Task: estimate the r2SCAN result for F on O's site in amorphous InGaZnO4 (cooled at 270 K/ps) (charge +1, as a fluoride ion, with F bonded to Ga at 1.93 Å, Zn at 2.01 Å, Zn at 2.42 Å) (remark: a learned potential made the glass).
Answer: harmonic wavenumber of the highest localised defect vibration (host immobilised) 445 cm-1 and Bader charge on that F atom -0.80 e